Calculated properties

We ran WC on a neutral As vacancy in SnAu₂Ba₂As in P-6m2, hexagonal (24-atom supercell, referenced to the pure elements) (remark: doubtful: it includes the strain energy of another functional's geometry) and found that its E_form is 2.55 eV.

When Rh₃MnTi₄ (110) in P4/mmm, tetragonal (10.5 Å thick film) is calculated with GGA-PBEsol, the theoretical band gap is 0.00 eV.

When Al₃Cu₂Ca in P6/mmm, hexagonal is calculated with PBEsol+D3(BJ) (remark: doubtful), the electronic DOS in a window of about ±0.4 eV centered on the Fermi energy is 0.307 states/eV per atom.

We ran r²SCAN on AgPdPtMg in Pmmm, orthorhombic and found that its electronic DOS in a window of about ±0.4 eV centered on the Fermi energy is 0.359 states/eV per atom.

We ran MEAM (force field) on Ni₅Mn in Cmmm, orthorhombic and found that its Hill-averaged shear modulus GH is 78.49 GPa, its polycrystalline Young's modulus (Hill) is 205.7 GPa, its ν (Hill average) is 0.310, its vL (polycrystal) is 5.752 km/s, its transverse wave speed cT in a polycrystalline solid is 3.015 km/s and its Debye temperature (elastic) is 449.2 K.

We ran HSE on Fr-site Cs in MgLiFrTe₂ in I-4m2, tetragonal (1 out of 5) and found that its lattice constant a is 4.663 angstrom, its c is 15.95 angstrom, its avg. dopant–NN distance (8 neighbors) is 4.077 angstrom and its volumetric strain based on volume per atom is -0.428 %.

When In₅PAsSb₃ (010) in Imm2, orthorhombic (6.7 Å thick film) is calculated with HSE, the theoretical smallest direct gap is 1.012 eV.

When a neutral Zn-on-Cd antisite (site 1 of 2) in ZnCd₄Te₅ in I-4m2, tetragonal (30-atom supercell, referenced to the pure elements) is calculated with SOGGA11 (remark: doubtful: it includes the strain energy of another functional's geometry), the E_form is -0.11 eV.